PBEsol+D3(BJ) predicts that InGa<sub>3</sub>O<sub>6</sub> (indium gallium oxide) (space group Cm, no. 8) has a formation energy from the elements of -1.89 eV/atom.
DFT-PBE gives CsLaSn<sub>2</sub>O<sub>6</sub> (cesium lanthanum tin oxide) (space group I-42m, no. 121) a formation energy from the elements of -1.77 eV/atom.